Mg2Zn2Ta2O9 in No. 165
functional: DFT-HSE06
calculated bandgap energy: 4.98 eV

MnFe4Al in Pmma
functional: DFT-r2SCAN
calculated bandgap energy: 0.00 eV

NaWO3 in No. 2
functional: DFT-r2SCAN
E_f: -2.26 eV atom⁻¹

PtCu2 in No. 10
functional: DFT-r2SCAN
volume per atom: 12.9 A^3/atom

LaBiO2I2 in No. 99, (100)-oriented surface
functional: r2SCAN+D4
remark: perhaps lowered by a distortion
surface energy σ: 0.62 J/m^2

Mg19Sb13 in No. 10
functional: r2SCAN+rVV10
E_f: -0.38 eV atom⁻¹

KBiTeS in No. 14, neutral Te-site vacancy
functional: r2SCAN+rVV10
vacancy-induced change in total magnetic moment: 0.00 Bohr magnetons

Cs2Li2CuGaS4 in Ibam
functional: the study of doping limits (r2SCAN, against HSE06's band edges)
E_pin(p-type) − E_VBM: 0.25 eV
n-type pinning energy below the CBM: 1.93 eV

Ti3WC4 in No. 221
functional: DFT-r2SCAN
crystallographic density Dx: 7.71 g/cm^3
E_hull (compound itself excluded from the hull): 25 meV per atom
E_coh per atom: 7.34 eV atom⁻¹
density of states at the Fermi energy: 0.30 per eV per atom

MgSb2O4 in No. 135
functional: DFT-r2SCAN
magnetic moment per atom: 0.00 μB/atom

RbKLiAlAs2 in No. 12
functional: HSE06+D3
E_f: -0.78 eV atom⁻¹

NaGaSiO4 in No. 173, native Na interstitial
functional: DFT-r2SCAN
Na–host binding energy for a single guest atom: -1.07 eV
volume change on inserting one Na atom: 20.3 Å3
voltage on addition of one Na atom: -1.07 V
change in total magnetic moment of the cell on adding one Na atom: 0.00 Bohr magnetons
initial Na insertion voltage: -1.07 V